Calculated properties

Crystal	System	Method	Remark	Result
acetic acid adsorbed on bare β-Si3N4(0001)	coverage 0.67 per nm², intact	rev-vdW-DF2//r2SCAN+rVV10	not checked against measurements; the surface is metastable, as it has a lower form; at best metastable, as a reacted form is lower in r2SCAN+rVV10	adsorption energy (negative if bound) -2.59 eV
WCl5 on partially silylated alpha-cristobalite SiO2(101) with 2.4 OSiMe3 and 2.4 OH per nm²	coverage 0.61 × 10¹⁴ cm⁻², molecular state	ωB97M-V//r2SCAN+rVV10	not checked against measurements; distant slab atoms move, so it may depend on the cell's size; one of several forms of this termination	adsorption energy (negative if bound) -1.05 eV
Ru(EtCp)2 adsorbed on Si0.5Ge0.5(100), with OH on each dimer's Si and H on its Ge, on alternate sides of the row	coverage 0.82 per nm², intact	RPBE-D3//r2SCAN+rVV10	not checked against measurements; one random arrangement of the alloy	adsorption energy (negative if bound) -0.90 eV
MoOBr4/Mo(321)	-	rev-vdW-DF2	this method missed its lab check; some starts fell apart, so it may be short-lived	adsorption energy (negative if bound) -6.60 eV; formation energy (against Mo(s), HBr(g), H2O(g) and H2(g)) -7.64 eV
SiH2(NMe2)2 adsorbed on bare Rh(111)	coverage 1.01 × 10¹⁴ cm⁻², molecular state	vdW-DF2	the same calculation in r2SCAN+rVV10 missed its lab check; at best metastable, as a reacted form is lower in r2SCAN+rVV10	adsorption energy (negative if bound) -0.79 eV
SiH2(NMe2)2 adsorbed on Si(100)-(2×1), with one Cl on each dimer atom	coverage 0.85 per nm², intact	r2SCAN+rVV10	not checked against measurements	adsorption energy (negative if bound) -0.42 eV
CHF3 adsorbed on the clean W(110) surface	coverage 0.88 × 10¹⁴ cm⁻², molecular state	r2SCAN+rVV10	this method missed its lab check	adsorption energy (negative if bound) -0.26 eV
GaMe3 adsorbed on Ru(0001), with a quarter layer of O in hcp hollows (2×2)	coverage 0.99 × 10¹⁴ cm⁻², molecular state	vdW-DF2	not checked against measurements; at best metastable, as a reacted form is lower in r2SCAN+rVV10	adsorption energy (negative if bound) -0.79 eV
H2O2 on fluorinated wurtzite ZnO(10-10) with 11.9 F/nm²	coverage 0.75 × 10¹⁴ cm⁻², molecular state	HSE06-D3//r2SCAN+rVV10	not checked against measurements; the surface is metastable, as it has a lower form	adsorption energy (negative if bound) -0.87 eV
MoOCl4 on Si-terminated Mo5Si3(110)	-	RPBE//rev-vdW-DF2	the same calculation in rev-vdW-DF2 missed its lab check	adsorption energy (negative if bound) -1.52 eV; formation energy (against Mo(s), HCl(g), H2O(g) and H2(g)) -2.20 eV
MeSO3H adsorbed on bare α-MoO3(010)	coverage 0.77 per nm², intact	RPBE-D3//r2SCAN+rVV10	not checked against measurements	adsorption energy (negative if bound) -0.44 eV
HCHO on Si-terminated Mo3Si(110)	-	RPBE//rev-vdW-DF2	the same calculation in rev-vdW-DF2 missed its lab check	adsorption energy (negative if bound) -0.66 eV; formation energy (against CH4(g), H2O(g) and H2(g)) 1.71 eV
NH3 adsorbed on bare Re(0001)	coverage 0.95 per nm², intact	rev-vdW-DF2	the same calculation in r2SCAN+rVV10 missed its lab check	adsorption energy (negative if bound) -1.11 eV
CH3CCH* on the Si-terminated hexagonal MoSi2(10-11) surface	-	RPBE//rev-vdW-DF2	the same calculation in rev-vdW-DF2 missed its lab check	adsorption energy (negative if bound) -1.71 eV; formation energy (against CH4(g) and H2(g)) 3.26 eV
pyridine adsorbed on fluorinated monoclinic HfO2(001), with 7.6 bridging F per nm²	coverage 0.95 × 10¹⁴ cm⁻², molecular state	ωB97M-V//r2SCAN+rVV10	not checked against measurements; one of several forms of this termination; the surface is metastable, as it has a lower form	adsorption energy (negative if bound) -1.66 eV
acetone adsorbed on hydroxylated α-Al2O3(0001), with 15.3 bridging OH per nm²	coverage 0.73 per nm², intact	RPBE-D3//r2SCAN+rVV10	not checked against measurements	adsorption energy (negative if bound) -0.60 eV
iodine adatom on the HfSi (210) facet terminated by Si (axis convention b < c < a)	-	rev-vdW-DF2	this method missed its lab check	adsorption energy (negative if bound) -2.94 eV; formation energy (against HI(g) and H2(g)) -1.81 eV
OH on fluorinated monoclinic ZrO2(-111) with 18.0 F/nm²	coverage 0.75 × 10¹⁴ cm⁻², molecular state	rev-vdW-DF2//r2SCAN+rVV10	not checked against measurements; the surface is metastable, as it has a lower form	adsorption energy (negative if bound) -0.79 eV
La(iPrCp)3 adsorbed on bare Cu(111)	coverage 0.67 × 10¹⁴ cm⁻², molecular state	vdW-DF2	the same calculation in r2SCAN+rVV10 missed its lab check	adsorption energy (negative if bound) -1.05 eV
RuCp2 adsorbed on Al-terminated RuAl(100) precovered with 5.0 C2H5 per nm²	1.61 nm² cell	rev-vdW-DF2	this method missed its lab check on clean surfaces	adsorption energy (negative if bound) -0.48 eV; change in adsorption energy from the clean surface (positive if weaker) 0.09 eV
CH(SiI3)CHCHCHCH ring adsorbed on the silicon-terminated (210) face of TiSi (axes ordered b < c < a)	-	optB88-vdW//rev-vdW-DF2	the same calculation in rev-vdW-DF2 missed its lab check	adsorption energy (negative if bound) -2.25 eV; formation energy (against HI(g), SiH4(g), CH4(g) and H2(g)) 1.47 eV
Si2H6 adsorbed on Ir(111) already carrying 13.6 F adatoms per square nanometre	periodic surface cell of 1.03 square nanometres	RPBE//rev-vdW-DF2	the same calculation in rev-vdW-DF2 missed its lab check on clean surfaces; an adsorbed state may be short-lived; it may split as it lands	adsorption energy (negative if bound) -1.05 eV
Al(CH3)2F/RhAl(110) with mixed Al/Rh termination	-	RPBE//rev-vdW-DF2	the same calculation in rev-vdW-DF2 missed its lab check	adsorption energy (negative if bound) -0.74 eV; formation energy (against Al(s), CH4(g), HF(g) and H2(g)) -0.70 eV
SiH3Cl adsorbed on Si-terminated C54-TiSi2(111) precovered with 10.3 Cl per nm²	1.36 nm² cell	optB88-vdW//rev-vdW-DF2	the same calculation in rev-vdW-DF2 missed its lab check on clean surfaces; the surface itself rearranges; the layer rearranges into a lower form than its reference; the layer has a lower arrangement that the search missed; may include a further rebuilding of the surface	adsorption energy (negative if bound) -0.48 eV
Ru(acac)2(CO)2 adsorbed on Ru/Si-terminated CsCl-type RuSi(110)	acac: acetylacetonate	rev-vdW-DF2	this method missed its lab check	adsorption energy (negative if bound) -0.99 eV; formation energy (against Ru(s), CH4(g), H2O(g) and H2(g)) 13.42 eV
imidazole adsorbed on bare monoclinic WO3(001)	coverage 0.92 per nm², intact	rev-vdW-DF2//r2SCAN+rVV10	-	adsorption energy (negative if bound) -1.49 eV
atomic H adsorbed on TiN(111), with a full layer of O in the places of the next N	coverage of 1.08 × 10¹⁴ cm⁻²	vdW-DF2	not checked against measurements; an idealized termination	adsorption energy (negative if bound) -2.29 eV; adsorption energy (against half a free H2 molecule) 0.16 eV
CH3I on Si-terminated TaSi2(10-12)	-	optB88-vdW//rev-vdW-DF2	the same calculation in rev-vdW-DF2 missed its lab check	adsorption energy (negative if bound) -0.60 eV; formation energy (against CH4(g), HI(g) and H2(g)) 0.03 eV
aniline adsorbed on a free monolayer of MoS2	coverage 0.72 per nm², intact	RPBE-D3//r2SCAN+rVV10	not checked against measurements	adsorption energy (negative if bound) -0.68 eV
CH2NH/CoSi(100) with mixed Co/Si termination	-	optB88-vdW//rev-vdW-DF2	the same calculation in rev-vdW-DF2 missed its lab check	adsorption energy (negative if bound) -1.91 eV; formation energy (against CH4(g), NH3(g) and H2(g)) 0.43 eV
SiMe3Cl adsorbed on 4H-SiC(0001), with one H on each top Si atom	coverage 1.02 per nm², intact	ωB97M-V//r2SCAN+rVV10	not checked against measurements	adsorption energy (negative if bound) -0.36 eV
trisilylamine adsorbed on bare Cu2O(111)	coverage 0.81 × 10¹⁴ cm⁻², molecular state	r2SCAN+rVV10	not checked against measurements; partly dissociated, with a bond stretched by over 18%; the surface is metastable, as it has a lower form; at best metastable, as a reacted form is lower in r2SCAN+rVV10	adsorption energy (negative if bound) -1.65 eV